First-principles data

According to r2SCAN, oxygen vacancy with 2 incorporated fluorine atoms near the interface of amorphous Al₂O₃ on amorphous InGaZn₄O₇ (1.9 Å from interface 1 on the amorphous Al₂O₃ side) (remark: one site in one model; one charge is only metastable; the glass itself may hold the carrier; the same calculation in HSE06 missed its lab check) has a transition level above valence band of amorphous InGaZn4O7 (+1/0) of -0.27 eV.
At the HSE06 level, H interstitial near the amorphous HfO₂/amorphous InGaZn₄O₇ interface (on the a-HfO₂ side, 1.8 Å from interface 1, bonds: 1 O at charge +1, 1 Ga and 1 Zn at charge -1) (remark: one site in one model; one charge is only metastable; its depth differs with its charge; this method missed its lab check) shows a transition level above valence band of amorphous InGaZn4O7 (+1/-1) of 3.29 eV, a transition level below conduction band of amorphous InGaZn4O7 (+1/-1) of -0.82 eV, a transition level above valence band of amorphous HfO2 (+1/-1) of 3.05 eV and a transition level below conduction band of amorphous HfO2 (+1/-1) of 2.51 eV.